Crystal & Space group & System & Theory & Remark & Result \\
\hline
W3MoN4 & Pmn21 & (010) surface, 11.4 Å film & DFT (PBEsol) & - & density of states within about 0.2 eV of the Fermi energy 0.482 states/eV per atom \\
(10$\bar{1}$0) intermetallic SrNiCu$_2$ surface & R$\bar{3}$m, no. 166 & 3.6 Å thick film & WC & - & density of states within about 0.2 eV of the Fermi energy 1.027 states/eV per atom \\
titanium vanadium germanide (Ti$_2$VGe$_6$) & C222, no. 21 & (001) face, 6.7 Å thick film & DFT (PBEsol) & - & density of states within about 0.2 eV of the Fermi energy 1.044 states/eV per atom \\
Nb3MoAl2C2 & P3m1 & (11-20) surface, 6.1 Å film & DFT (r2SCAN) & - & density of states within about 0.2 eV of the Fermi energy 0.614 states/eV per atom \\
SrCaAg2 & P4/mmm & - & hybrid DFT (HSE06) & - & density of states within about 0.2 eV of the Fermi energy 0.695 states/eV per atom; mean Fermi velocity ⟨v$_F$⟩ 5.624 10⁵ m/s \\
(11$\bar{2}$0) Sc$_2$PBi surface & R$\bar{3}$m, no. 166 & 9.5 Å thick film & BEEF-vdW & - & density of states within about 0.2 eV of the Fermi energy 0.555 states/eV per atom \\
(010) Sc$_4$CP$_2$ surface & Pbam, no. 55 & 5.2 Å thick film & DFT (r2SCAN) & - & density of states within about 0.2 eV of the Fermi energy 1.058 states/eV per atom \\
ZrAgAl & P-6m2 & - & DFT (PBEsol) & - & density of states within about 0.2 eV of the Fermi energy 0.711 states/eV per atom; mean Fermi velocity ⟨v$_F$⟩ 3.527 10⁵ m/s; Voigt–Reuss–Hill shear modulus 61.10 GPa; modulus of elasticity (Hill average) 156.4 GPa; c$_{11}$ 219.1 GPa; c$_{12}$ 79.42 GPa \\
TiPdNiAu & - & (100) film, about 8 Å thick, with Cd for the outermost Au & DFT (LDA) & - & density of states within about 0.2 eV of the Fermi energy 0.741 states/eV per atom \\
intermetallic AuAg$_2$In & I$\bar{4}$m2, no. 119 & - & DFT (r2SCAN) & - & density of states within about 0.2 eV of the Fermi energy 0.273 states/eV per atom; mean Fermi velocity ⟨v$_F$⟩ 13.57 10⁵ m/s \\
(101) intermetallic Sc$_3$Ru$_2$Ga surface & P4/mmm, no. 123 & 12.2 Å thick film & DFT (r2SCAN) & - & density of states within about 0.2 eV of the Fermi energy 0.549 states/eV per atom \\
intermetallic Y$_4$Ru$_3$Ni & - & (100) surface slab, ~7 Å slab cut parallel to {110} of the cubic parent structure, with Pt occupying the outermost Ni sites & hybrid DFT (HSE06) & - & density of states within about 0.2 eV of the Fermi energy 0.710 states/eV per atom \\
(010) intermetallic Ag$_7$Cu$_3$ surface & Amm2, no. 38 & 7.9 Å thick film & r2SCAN+SOC & - & density of states within about 0.2 eV of the Fermi energy 0.256 states/eV per atom \\
(11$\bar{2}$0) intermetallic Ta$_3$Cu$_2$Al$_3$ surface & P3m1, no. 156 & 8.7 Å thick film & hybrid DFT (HSE06) & - & density of states within about 0.2 eV of the Fermi energy 0.419 states/eV per atom \\
indium selenide (In$_8$Se) & - & (100) surface slab, around 11 Å in thickness & DFT (PBEsol) & - & density of states within about 0.2 eV of the Fermi energy 0.444 states/eV per atom \\
(10$\bar{1}$0) intermetallic Sc$_2$TiZn$_6$ surface & P6/mmm, no. 191 & 19.2 Å thick film & DFT (PBEsol) & - & density of states within about 0.2 eV of the Fermi energy 0.824 states/eV per atom; spin polarisation of the electronic states near the Fermi level -2.03 %; largest local spin magnetic moment μ$_{spin}$ 0.295 μ_B \\
(10$\bar{1}$1) bcc V surface & - & 10.2 Å thick film & HISS & - & density of states within about 0.2 eV of the Fermi energy 1.035 states/eV per atom \\
(11$\bar{2}$0) V$_4$N$_2$PAs surface & P$\bar{6}$m2, no. 187 & 7.5 Å thick film & hybrid DFT (HSE06) & - & density of states within about 0.2 eV of the Fermi energy 0.322 states/eV per atom \\
calcium platinum arsenide (CaPtAs) & P$\bar{6}$m2, no. 187 & (11$\bar{2}$0) face, 10.5 Å thick film & r2SCAN+rVV10 & - & density of states within about 0.2 eV of the Fermi energy 0.360 states/eV per atom \\
(110) Y$_3$Te$_2$Se surface & I4/mmm, no. 139 & 8.9 Å thick film & hybrid DFT (HSE06) & - & density of states within about 0.2 eV of the Fermi energy 0.453 states/eV per atom \\
HfPo & Fm-3m & (001) surface, 8.9 Å film & DFT (PBEsol) & doubtful & density of states within about 0.2 eV of the Fermi energy 1.506 states/eV per atom \\
Mn2Rh3Ge & - & (010) film, about 13 Å thick (on the ordered crystal's own axes), with Fe for the outermost Mn & DFT (PBEsol) & - & density of states within about 0.2 eV of the Fermi energy 0.590 states/eV per atom; spin polarisation of the electronic states near the Fermi level 17.46 %; largest local spin magnetic moment μ$_{spin}$ 3.683 μ_B \\
Sr2CuO2ClI & I4mm & (100) surface, 7.9 Å film & DFT (PBEsol) & - & density of states within about 0.2 eV of the Fermi energy 0.223 states/eV per atom \\
intermetallic Ru$_5$Rh & - & (100) surface slab, approximately 12 Å in thickness, {10-11}-oriented in the parent hexagonal frame, silver in place of the outermost ruthenium & DFT (r2SCAN) & - & density of states within about 0.2 eV of the Fermi energy 1.018 states/eV per atom \\
zirconium titanium arsenide (ZrTiAs$_2$) & R3m, no. 160 & (11$\bar{2}$0) face, 3.7 Å thick film & DFT (PBEsol) & - & density of states within about 0.2 eV of the Fermi energy 0.803 states/eV per atom \\
zirconium molybdenum boride (Zr$_2$MoB$_6$) & P6/mmm, no. 191 & (10$\bar{1}$0) face, 13.9 Å thick film & SG4 & - & density of states within about 0.2 eV of the Fermi energy 0.402 states/eV per atom \\
Ir5Pt & P4/mmm & (110) surface, 5.8 Å film & hybrid DFT (HSE06) & - & density of states within about 0.2 eV of the Fermi energy 1.005 states/eV per atom \\
Mg4Au3Ga & P4/mmm & (110) surface, 4.6 Å film & r2SCAN+SOC & - & density of states within about 0.2 eV of the Fermi energy 0.350 states/eV per atom \\
(110) intermetallic SrCaAuAg surface & F$\bar{4}$3m, no. 216 & 5.2 Å thick film & hybrid DFT (HSE06) & doubtful & density of states within about 0.2 eV of the Fermi energy 0.577 states/eV per atom \\
(110) MgZr$_3$Pt$_2$PdAl$_2$ surface & Amm2, no. 38 & 6.9 Å thick film & DFT (PBEsol) & - & density of states within about 0.2 eV of the Fermi energy 0.778 states/eV per atom \\
intermetallic DyCd & Pm$\bar{3}$m, no. 221 & - & rMS-RPBEl & - & density of states within about 0.2 eV of the Fermi energy 4.620 states/eV per atom; mean Fermi velocity ⟨v$_F$⟩ 0.943 10⁵ m/s; spin polarisation of the electronic states near the Fermi level -82.86 %; largest local spin magnetic moment μ$_{spin}$ 4.525 μ_B \\
titanium indium antimonide (Ti$_5$In$_2$Sb) & I4/mmm, no. 139 & (100) face, 8.3 Å thick film & HSE12s & - & density of states within about 0.2 eV of the Fermi energy 0.608 states/eV per atom \\